Calculated properties

crystal & space group & method & remark & directionally averaged hole effective mass (harmonic mean) [m₀] \\
\hline
ScInTa$_2$O$_8$ & Cm, No. 8 & DFT (PBEsol) & doubtful & 1.923 \\